DFT results

When the reaction ZnCl* + F* + SiCl4(g) → ZnCl2* + SiFCl3(g) at a top Zn atom (originally bonded to 5 F) on ZnF2(110) (1.65 nm² cell) is calculated with r²SCAN+rVV10 (remark: not checked against measurements; a state may be metastable), the reaction energy ΔE for taking up the ligand is -0.85 eV.

We ran DD-r²SCAN on a V_Hf center in o-HfO₂ (Pca2₁) (N↑ − N↓ equivalent to 0 μB at q = -2 and 1 μB at q = -3, higher-lying local minimum at q = -3) (remark: a lower electronic state was found; one charge is never the lowest (negative U); one vibration describes it poorly; from an extrapolated curve; such values missed their lab check) and found that its Huang–Rhys factor in charge state -3, starting from the geometry of charge state -2 is 99.

We ran scalar-relativistic r²SCAN on a single gas-phase pair of neutral Zr and Hg atoms (lowest-energy state found, μ > 0 for Hg(δ+) polarity) and found that its dipole moment function μ(R) at R = 2.4 Å is -0.80 D, its dipole moment function μ(R) at R = 2.6 Å is -0.64 D and its dipole moment function μ(R) at R = 2.8 Å is -0.57 D.

When a Hᵢ center in 3C-SiC (charge state -1, free-carrier scattering neglected, defect concentration 1 × 10²⁰ cm⁻³) is calculated with HSE06 (partly with r²SCAN force constants) + T-matrix and Boltzmann transport (remark: the same calculation in r2SCAN missed its lab check on dopants that give free carriers; the defect's scattering is probably a little low; may not be converged in the phonon mesh), the κph at 300 K for a 20 nm phonon-boundary scattering length is 33.2 W m-1 K-1, the κph at 300 K for a 100 nm phonon-boundary scattering length is 81.7 W m-1 K-1 and the κph at 300 K for a 1000 nm phonon-boundary scattering length is 170 W m-1 K-1.

We ran rev-vdW-DF2 on Ta(NMe2)5 adsorbed on bare RuAl(110) (coverage 1.00 per nm², reacted: split into TaC8H24N4 (on Al and Ru), C2H5N (on Al and Ru) and H (on Ru), 1 Ta-N and 1 C-H bonds opened) (remark: the same calculation in r2SCAN+rVV10 missed its lab check; other products may be lower) and found that its reactive adsorption energy from the gas (negative if exothermic) is -2.68 eV.

We ran DFT (r2SCAN) on Ru migration by the vacancy mechanism in TaC (Fm-3m) (on Ta's site, paired with a vacancy of Ta) and found that its Q_Bader(Ru), lowest-energy state is 0.69 e, its local magnetic moment on Ru in the most stable configuration is 0.0 μ_B, its ΔV_rel (ground state) is -3.7 Å³ and its d_min(Ru-C) in the lowest-energy configuration is 2.21 Å.

We ran r²SCAN on HSE06 geometries on As on N's site in beta-Si3N4 (P63/m) (charge -3, spin 1/2, on the N site with 3 Si at a mean 1.74 Å, about C1 symmetry, nucleus: Si with 3 N at 1.80 to 1.98 Å and 1 As at 2.28 Å, 2.28 Å from the atom with the most spin) (remark: this charge is never the stable one; the isotropic part lacks core polarization) and found that its ²⁹Si Fermi contact term is -159 MHz and its ²⁹Si anisotropic hyperfine parameter b (with A∥ = a + 2b) is -13.5 MHz.

When the process NHBr₂(g) + e⁻ → NBr₂(g) + H⁺(g) + 2e⁻ is calculated with ωB97M-V//ωB97X-D3(BJ) (remark: not checked against measurements), the Eth (thermochemical, 0 K) is 16.98 eV.

We ran ωB97M-V/SMD//B3LYP-D4 with no outer waters on the aqueous equilibrium [WO2(HPO4)(OH)2(H2O)]²⁻ + H3PO4 ⇌ [WO2(HPO4)(H2PO4)(OH)(H2O)]²⁻ + H2O (ligand, in any protonation state: phosphate) (remark: not checked against measurements, and ωB97M-V/SMD's mean absolute error on binding constants is 8.1 log units) and found that its decadic logarithm of Keq at 25 °C is 9.3 and its standard Gibbs free energy change for the reaction at 25 °C is -53.0 kJ/mol.

We ran DFT (r2SCAN) on interstitial O in a non-crystalline In-Ga-Zn mixed oxide (In:Ga:Zn = 3:1:1 by moles of metal) (peroxo species when q = 0, r(O–In) = 2.26, 2.29, 2.31 Å and, for the partner atom, r(O′–In) = 2.27, 2.28 Å) (remark: a learned potential made the glass; not checked against measurements, and a related check on crystals missed; one site in one model) and found that its (0/2-) defect level above the top of the valence band is 0.88 eV.

When (CH₃)_Se in free-standing monolayer 2H-WSe₂ is calculated with dielectric-dependent range-separated hybrid r²SCAN (remark: the same atoms are lower as another defect; such values missed their lab check), the (1+/0) defect level above the top of the valence band is 1.43 eV, the (1+/0) defect level below the bottom of the conduction band is 1.15 eV, the vacuum-aligned ε(+1/0) is -4.34 eV, the (0/1-) defect level above the top of the valence band is 2.10 eV, the (0/1-) defect level below the bottom of the conduction band is 0.48 eV and the vacuum-aligned ε(0/-1) is -3.67 eV.

When F atom transfer from adsorbed TiF₂ to the Al-terminated Al₃Ti(110) surface, leaving TiF* is calculated with harmonic transition-state theory on RPBE//rev-vdW-DF2, the log10 kf(200 °C) in s⁻¹ is 5.7, the log10 kf(300 °C) in s⁻¹ is 7.2, the log10 kf(400 °C) in s⁻¹ is 8.2 and the log10 of the reverse rate constant in s⁻¹ at 300 °C, per site at unit coverages is 10.1.

We ran transition-state theory on rev-vdW-DF2//r²SCAN+rVV10 on the reaction SiH4(g) + Cl* → H* + SiH3Cl(g) (exchange with a surface group; the two bonds swap partners) at a surface Si atom that is rebonded to a step on Si(001)-(2×1):Cl with rebonded SB steps (4.73 nm² slab cell) (remark: not checked against measurements) and found that its log10 r (r in s⁻¹ per free site), from the gas phase at 1 Torr and 400 °C is -7.2, its log10 r (r in s⁻¹ per free site), from the gas phase at 1 Torr and 600 °C is -4.7, its log10 r (r in s⁻¹ per free site), from the gas phase at 1 Torr and 800 °C is -3.2, its log10 r (r in s⁻¹ per free site), from the gas phase at 1 Torr and 1000 °C is -2.1 and its log₁₀ of the first-order rate constant for reaction from the adsorbed state, in s⁻¹, at 400 °C is 0.6.

We ran scalar-relativistic MP2 on a single gas-phase pair of neutral O and Pb atoms (collision: head-on, energy: CM frame, electronic state: lowest found) (remark: not checked against measurements) and found that its internuclear separation at closest approach for E = 300 eV is 0.724 Å and its internuclear separation at closest approach for E = 1000 eV is 0.507 Å.

We ran ωB97X-D3(BJ) on the transition state of the gas-phase reaction HfCp2Cl2 + SiH3OH → Hf(OSiH3)Cp2Cl + HCl (singlet path; second reactant: a molecular model of a lone silanol, in its smallest model; surface modeled: silica) and found that its breaking Hf–Cl bond length is 3.36 Å, its Mayer bond order of the breaking Hf–Cl bond is 0.35, its breaking H–O bond length is 1.13 Å, its Mayer bond order of the breaking H–O bond is 0.51, its bond-forming Hf···O distance is 2.13 Å and its Mayer bond order of the forming Hf-O bond is 0.58.

When the Zn_Al-V_N associate in AlN (most stable configuration of each charge state) is calculated with hybrid DFT (HSE06) (remark: not checked against measurements), the defect relaxation volume in charge state +2 at EF = E_VBM is 10.4 Å³, the relaxation volume in charge state +2 with the Fermi level at the conduction band minimum is 24.3 Å³, the rate of change of the formation energy with equibiaxial tensile strain in (001), charge +2, Fermi level at the top of the valence band is -34 meV/%, the lowest slope of formation energy vs. tensile strain among defect orientations, uniaxial stress along [100], charge +2, Fermi level at the valence band maximum is -26 meV/% and the strain coefficient of the formation energy (tension positive) for uniaxial loading along [100] with free lateral relaxation, most positive over orientations, charge +2, Fermi level at EV is -5 meV/%.

We ran r²SCAN on r²SCAN+rVV10 geometries on the reaction Si-H + CH3OH → Si-OCH3 + H2 of one molecule with one Si-H bond in amorphous hydrogenated silicon carbonitride (a-SiCN:H) containing 39 at.% hydrogen (Si₃₆N₂₂C₂₈H₅₄ model) (at one 1.49 Å bond picked for a low product, with the attacked Si bonded to 1 H, 1 N and 2 C, and the leaving H to 1 Si) (remark: not checked against measurements; the glass is a bond-switching model) and found that its relative energy ΔE of the reactant complex (free gas + empty glass = 0) is -0.29 eV.

When the polar o-phase of Hf₀.₅Zr₀.₅O₂ (Pca2_1) with Ge substituting 6.25% of the cations and 1.56% of the O sites left vacant without charge compensation (cell and ions relaxed to zero stress, single Hf₁₅Zr₁₅Ge₂O₆₃ SQS cell) is calculated with r²SCAN+rVV10, the mass density is 8.049 g cm⁻³ and the effective IR-active phonon frequency is 298 1/cm.

When the gas-phase dissociation SiMe3(NH2)⁺ → SiMe2(NH2) + CH3⁺ is calculated with ωB97M-V//ωB97X-D3(BJ) (remark: not checked against measurements), the fragmentation energy at 0 K is 4.93 eV.

When a parallel bilayer of MoSe2 on WSe2 sliding from AbA BcB to AbA CaC stacking (registry given bottom first, anions in caps, strained to a shared lattice constant a) is calculated with DFT (LDA) (remark: not checked against measurements), the peak interlayer shear stress (out of AbA BcB stacking) is 601 MPa.

When an O atom (bonded to 3 W of the surface) of the adsorbed product of the step MoO2Cl2 → MoOCl2* + O* on adsorbate-free W(110) (surface coverage 0.88 nm⁻²) is calculated with RPBE ΔSCF on r²SCAN+rVV10 geometries (remark: its lab check passed, but had no case like this; the product may have lower forms), the oxygen 1s electron binding energy below the Fermi level after calibration against a single experimental peak is 530.56 eV.

When a C atom (in C3H7Cl2Si; bonded to 3 H and C) of reacted Si(nPr)Cl3 (split into C3H7Cl2Si (on O) and Cl (on Si)) on dried amorphous SiO2, with strained, exposed Si and 1.4 free OH per nm² (coverage 0.69 per nm²) is calculated with r²SCAN ΔSCF on r²SCAN+rVV10 geometries (remark: its lab check passed, but had no case like this; one small patch, and a learned potential made the glass; the surface is metastable, as it has a lower form; other products may be lower), the C 1s core-level binding energy (CLBE, from the surface's pre-adsorption vacuum level, aligned to one measured peak) is 290.44 eV.

When Si on O's site in HfZrO4 (P-1) (an ordered alloy, on the 2i site with 1 Hf + 2 Zr + 1 O neighbours at a mean 2.20 Å) is calculated with DD-RSH-CAM (remark: an unsure finite-size correction), the (6+/4+) defect level above the top of the valence band is 3.42 eV and the (6+/4+) defect level below the bottom of the conduction band is 3.10 eV.

When the pre-reaction complex of the gas-phase oxidative addition RhCl(PF₃)₂ + SiH₂Cl₂ → RhH(SiHCl₂)Cl(PF₃)₂ (singlet state) is calculated with ωB97X-D3(BJ), the Si–H distance (bond broken in the reaction) is 1.46 Å, the Mayer bond order for the silicon–hydrogen bond that undergoes cleavage in the reaction is 0.95, the Rh–Si distance (bond formed in the reaction) is 3.63 Å, the Mayer bond order (MBO) of the Rh–Si bond created during the reaction is 0.00, the Rh–H distance (bond formed in the reaction) is 3.93 Å and the Mayer bond order (MBO) of the Rh–H bond created during the reaction is 0.00.